{"formula": "P42/nmc tetragonal Hf0.5Zr0.5O2, Dy on 6.25% of cation sites, compensating O vacancies on 1.56% of O sites", "case": "stress-free, one quasi-random Hf15Zr15Dy2O63 cell", "xc": "r²SCAN+rVV10", "mean Born effective charge of Dy [e]": 4.01, "mean Born effective charge of Hf [e]": 5.28, "mean Born effective charge of Zr [e]": 5.40, "mean Born effective charge of O [e]": -2.67}